Computed values

We ran GGA-PBEsol on vanadium on the Ga site in MAX-phase Ti2GaN (1 in every 8 substituted) and found that its density of states within about 0.4 eV of the Fermi level is 0.514 states/eV per atom, its spin polarisation near the Fermi level is -3.91 %, its net spin moment of the cell is 1.037 μB and its largest spin moment on one atom is 0.888 μB.

When Ti substituting for Hf (site 2 of 2) in Hf2Zr2WC5 (R3m) (25% Ti) is calculated with r2SCAN-L, the density of states within about 0.4 eV of the Fermi level is 0.224 states/eV per atom.

We ran HSE06 hybrid DFT on vanadium on the Hf site in tetragonal HfCuAl2 (P4/mmm) (1 in every 8 substituted) and found that its density of states within about 0.4 eV of the Fermi level is 0.294 states/eV per atom.

We ran GGA-PBEsol on a neutral Ga vacancy in CaGaSn (P63/mmc) (36-atom cell) and found that its density of states within about 0.4 eV of the Fermi level is 0.236 states/eV per atom.

When a neutral Ti-on-Ru antisite (next to 2 Al and 6 Ti) in Ti5Ru6Al (Immm) (24-atom cell) is calculated with HISS (remark: doubtful: the average over energy may be far from the value at the Fermi level itself, and can even change the other way), the density of states within about 0.4 eV of the Fermi level is 0.245 states/eV per atom.

When La4Pt3Ag (Pmm2) is calculated with HSE06 hybrid DFT, the density of states within about 0.4 eV of the Fermi level is 0.646 states/eV per atom.

When Ag on the Al site (Ag_Al) (site 1 of 2) in D022 VAl3 (1 in every 27 substituted) is calculated with GGA-PBEsol, the density of states within about 0.4 eV of the Fermi level is 0.391 states/eV per atom.

We ran GGA-PBEsol on a neutral Nb-site vacancy (VNb) (site 4 of 4) in monoclinic Ta2Nb4As3P3 (Cm) (36 atoms/cell) and found that its density of states within about 0.4 eV of the Fermi level is 0.407 states/eV per atom.